Q: What does r2SCAN+rVV10 give for WZ AlN(0001) between Zr-terminated ZrB2(0001) plates with no voltage across them (8 cation planes thick, AlB2-type ZrB2 strained to fit the film, abrupt single-domain model, at the interface that the polarization points toward) (remark: not checked against measurements)?
A: The surface density of contacts between the film's Al and the electrode's Zr is 36.0 per nm², the minimum d(Al–Zr) across the interface (film Al, electrode Zr) is 3.04 Å and the average length of interfacial contacts between Al atoms of the film and Zr atoms of the electrode is 3.05 Å.